DFT results

We ran HSE06, as a correction to r2SCAN+rVV10 on orthorhombic ordered Ga0.2Al0.8Sb(010) in Imm2, No. 44 and found that its HSE06 depth of the valence band maximum below the vacuum level is 5.10 eV and its HSE06 electron affinity of the most stable surface is 3.50 eV.